crystal & system & functional & remark & result \\
\hline
Ta0.6Si0.4O2.3/Si3Ge interface & - & r2SCAN with hybrid band edges & a learned potential made the glass; this method failed its lab check & conduction-edge offset (Ta0.6Si0.4O2.3 minus Si3Ge) 1.189 eV; valence-edge offset (barrier for holes from Si3Ge into Ta0.6Si0.4O2.3) 4.275 eV \\
ErH2/InGaAs2(001) interface & - & r2SCAN with HSE06 band edges & this method failed its lab check; 4f levels left out & φ_Bn -0.38 eV; φ_Bp 0.90 eV \\
Pd/BAs(110) interface & - & r2SCAN with HSE06 band edges & this method failed a lab check: a barrier's change between two contacts on one III–V crystal; this method failed a lab check: a barrier's change between two nitrides or other such compounds on Si or Ge & φ_Bn 1.38 eV; φ_Bp 0.38 eV \\
hexagonal Ti3Al(0001) on top of trigonal SrMg2As2(0001) & - & r2SCAN+rVV10 with HSE06 band edges & this method failed a lab check: a barrier's change between two metals on one substrate & φ_Bn 0.35 eV; φ_Bp 1.50 eV \\
cubic Ni(111) on top of cubic NiO(100) & - & r2SCAN+rVV10 with HSE06 band edges & this method failed a lab check: a barrier's change between two metals on one substrate & φ_Bn 2.46 eV; φ_Bp 2.16 eV \\
tetragonal TaNi2(110) on top of hexagonal TlInS2(0001) & - & r2SCAN+rVV10 with HSE06 band edges & this method failed a lab check: a barrier's change between two metals on one substrate & φ_Bn -0.15 eV; φ_Bp 0.93 eV \\
ScAs/AlGaAs2(001) interface & - & r2SCAN with HSE06 band edges & this method failed a lab check: a barrier's change between two contacts on one III–V crystal; this method failed a lab check: a barrier's change between two nitrides or other such compounds on Si or Ge & φ_Bn 1.32 eV; φ_Bp 0.42 eV \\
TaN(10-10) [P-6m2] on top of cubic Li3Sb(100) & - & r2SCAN+rVV10 with HSE06 band edges & this method failed a lab check: a barrier's change between two metals on one substrate & φ_Bn 1.20 eV; φ_Bp -0.17 eV \\
TiO2(101) (rutile type) with a Re(0001) overlayer & - & r2SCAN+rVV10 with HSE06 band edges & - & φ_Bn 0.60 eV \\
I4/mcm Nb5Si3(110) on Ima2 Ca2Al2O5(010) & - & r2SCAN+rVV10 with HSE06 band edges & this method failed a lab check: a barrier's change between two metals on one substrate & φ_Bn 1.40 eV; φ_Bp 3.89 eV \\
Ir2P/Si(001) interface & - & r2SCAN with HSE06 band edges & this method failed its lab check & φ_Bn 0.52 eV; φ_Bp 0.60 eV \\
monolayer SnO/Mo(111) & - & r2SCAN+rVV10 with HSE06 band edges & this method failed a lab check: a barrier's change between two contacts, against spectra & φ_Bn 1.764 eV; φ_Bp 2.224 eV \\
C49-TiSi2/O-terminated diamond(001) interface & - & r2SCAN with HSE06 band edges & this method failed its lab check & φ_Bn 3.09 eV; φ_Bp 2.21 eV \\
Zr5Pb3/AlN(000-1) interface & - & r2SCAN with HSE06 band edges & this method failed its lab check & φ_Bn 2.05 eV; φ_Bp 3.56 eV \\
orthorhombic Y4C5(010) on top of cubic Mg2Sn(110) & - & r2SCAN+rVV10 with HSE06 band edges & this method failed a lab check: a barrier's change between two metals on one substrate & φ_Bn 0.11 eV; φ_Bp -0.07 eV \\
NiSi/ZnS(110) interface & - & r2SCAN with HSE06 band edges & this method failed a lab check: a barrier's change between two contacts on one III–V crystal; this method failed a lab check: a barrier's change between two nitrides or other such compounds on Si or Ge & φ_Bn 1.55 eV; φ_Bp 1.81 eV \\
Pm-3m NdHg(100) on P4/nmm SnO(001) & - & r2SCAN+rVV10 with HSE06 band edges & this method failed a lab check: a barrier's change between two metals on one substrate; 4f levels left out & φ_Bn -0.20 eV; φ_Bp 0.44 eV \\
TaIr/AlGaN2(0001) interface & - & r2SCAN with HSE06 band edges & this method failed its lab check & φ_Bn 1.65 eV; φ_Bp 2.54 eV \\
Cu3Se2/ZnTe(001) interface & - & r2SCAN with HSE06 band edges & this method failed its lab check & φ_Bn 1.55 eV; φ_Bp 0.41 eV \\
Ti3Cu4/Si(001) interface & - & r2SCAN with HSE06 band edges & this method failed its lab check & φ_Bn 0.34 eV; φ_Bp 0.78 eV \\
Sr/Ga2AsP(110) interface & - & r2SCAN with HSE06 band edges & this method failed a lab check: a barrier's change between two contacts on one III–V crystal; this method failed a lab check: a barrier's change between two nitrides or other such compounds on Si or Ge & φ_Bn 0.83 eV; φ_Bp 0.97 eV \\
Hf-terminated orthorhombic perovskite-type SrHfO3(101) with a Zn(0001) overlayer & - & r2SCAN+rVV10 with HSE06 band edges & - & φ_Bn 2.53 eV \\
NiSi/Cd2SeTe(001) interface & - & r2SCAN with HSE06 band edges & this method failed a lab check: a barrier's change between two contacts on one III–V crystal; this method failed a lab check: a barrier's change between two nitrides or other such compounds on Si or Ge & φ_Bn 0.12 eV; φ_Bp 0.98 eV \\
V/H-terminated diamond(001) interface & - & r2SCAN with HSE06 band edges & this method failed its lab check & φ_Bn 4.91 eV; φ_Bp 0.39 eV \\
Zn/CdSe(10-10) interface & - & r2SCAN with HSE06 band edges & this method failed a lab check: a barrier's change between two contacts on one III–V crystal; this method failed a lab check: a barrier's change between two nitrides or other such compounds on Si or Ge & φ_Bn -0.12 eV; φ_Bp 1.53 eV \\
ScPt on diamond(001) & - & r2SCAN with HSE06 band edges & this method failed its lab check & φ_Bn 4.28 eV; φ_Bp 1.02 eV \\
PdZn/BeTe(001) interface & - & r2SCAN with HSE06 band edges & this method failed its lab check & φ_Bn 1.74 eV; φ_Bp 0.67 eV \\
substitutional Ge on the Si site at the WSi2(110)/Si(001) interface & 1.12×10¹⁴ per cm² & HSE06 & an idealized interface; the same calculation in r2SCAN failed its lab check & electron injection barrier at the contact 0.82 eV; Schottky barrier height for holes 0.33 eV \\
Pm-3m RuAl(110) on F-43m CdS(110) & - & r2SCAN+rVV10 with HSE06 band edges & this method failed a lab check: a barrier's change between two metals on one substrate & φ_Bn -0.04 eV; φ_Bp 2.15 eV \\
Hf0.8Si0.2O2/GaAs interface & - & r2SCAN with hybrid band edges & a learned potential made the glass; this method failed its lab check & conduction-edge offset (Hf0.8Si0.2O2 minus GaAs) 2.361 eV; valence-edge offset (barrier for holes from GaAs into Hf0.8Si0.2O2) 3.006 eV \\
MoSi2/Si(111) interface, with interfacial As & - & r2SCAN with HSE06 band edges & this method failed its lab check & φ_Bn 0.53 eV; φ_Bp 0.59 eV \\
substitutional Ge on the Si site at the TiSi(101)/Si(001) interface & 1.69×10¹⁴ per cm² & HSE06 & an idealized interface; the same calculation in r2SCAN failed its lab check & electron injection barrier at the contact 0.58 eV; Schottky barrier height for holes 0.58 eV \\